HSE06+D3(BJ) gives the point defect P_{S} (site 1 of 2) in In₃Ga₃S₂Te₄ in Cm, no. 8 (1 in 6) (remark: doubtful) a substitution energy of 2.0 eV.